| formula | symmetry | system | method | remark | result |
|---|---|---|---|---|---|
| Ru2Zn11In | C2 | far pair | PET-OMAD-S (machine-learned potential) | - | defect–defect interaction energy (negative if attractive) -0.053 eV |
| Ru2CoNiGe4 | Cm | (010) surface, 3.7 Å film | HSE06 hybrid DFT | - | theoretical band gap 0.00 eV |
| Cs4RuO4 | I4/m | - | DFT (PBEsol) | not the ground state | effective mass of electrons 4.43 mₑ |
| CsRbCaCl4 | I4mm | (100) surface, 5.3 Å film | DFT (PBEsol) | - | E_surf 0.15 J/m^2 |
| CsTaAsPO8 | Cm | - | DFT (PBEsol) | doubtful: two programs disagree under PBEsol | harmonic average of the effective mass of holes over crystal directions 4.069 mₑ |
| Mo2Ga2C | P63/mmc | Ni substituting for Ga (NiGa), 1 in 16 | r2SCAN meta-GGA | - | a-axis lattice constant 3.038 Å; cell parameter along the c axis 17.97 Å; average distance from the dopant site to its 10 nearest neighbors 2.862 Å; relative change in volume per atom -0.406 % |
| ordered Cd0.25Hg0.75Te | Amm2 | Au substituting for Hg (AuHg) (site 1 of 2), 1 in 12 | DFT (PBEsol) | - | substitution energy E_sub 0.66 eV |
| FeCo2Ni2 | R3m | - | vdW-DF2 | doubtful: it includes the strain energy of another functional's geometry | E_form 0.07 eV atom⁻¹ |